| compound | system | theory | remark | ΔBE(Hf 4f7/2) vs. the substrate peak [eV] |
|---|---|---|---|---|
| bare m-HfO2(-111) surface | surface Hf atom (bonded to 5 O, and to C of the adsorbate; 1.0 Å below the adsorbate-free surface's top heavy atom) beside reacted CF2 (split into CF (on Hf and O) and F (on Hf)), coverage = 0.76/nm2 | HSE06 ΔSCF on r2SCAN+rVV10 geometries | its lab check passed, but had no case like this; other products may be lower; less sure for a transition metal in a compound | -0.02 |